Calculated properties

Formula; Space group; System; Method; Remark; Surface energy per unit area [J m⁻²]
rhombohedral YAlN₂(112̄0) surface; R3̄m; film 9.6 angstroms in thickness; revTPSS; doubtful: it includes the strain energy of another functional's geometry; 1.81